First-principles data

BaSrCu<sub>3</sub>O<sub>5</sub> (C2/m) (C2/m order with 80% unlike pairs) was studied in PBEsol, where its cell volume per atom equals 13.9 Å³ per atom.
Within PBEsol+D3(BJ), SiCl<sub>4</sub> (I-43m) (at 2 GPa) is found to have a m<sub>e</sub>* of 3.67 m_0.
Within r²SCAN+rVV10, Pd2Te3 (R-3m) is found to have a bulk modulus B of 79 GPa.
Within GAM, Mg<sub>2</sub>AlSi<sub>2</sub> (Immm) (remark: doubtful: it relaxed to a cell whose proportions differ from the given one's by over 8%) is found to have a cell volume per atom of 16.1 Å³ per atom.